Computed values

Compound & Space group & System & Theory & Result \\
\hline
Ca2Sc2Sn2O & I4/mmm & 119Sn Mössbauer spectrum & DFT (r2SCAN) & chemical isomer shift of tin relative to SnO$_{2}$ or CaSnO$_{3}$ 1.79 mm/s; Sn Mössbauer ΔE$_{Q}$ 0.13 mm/s; V$_{zz}$(Sn) -1.61 ×10²¹ V/m²; asymmetry parameter η of the Sn EFG tensor 0.00 \\
Fe3Sb4O6F6 & R3m & - & DFT (r2SCAN) & mean combined spin moment of each Fe atom and the polarization it induces 3.94 μB \\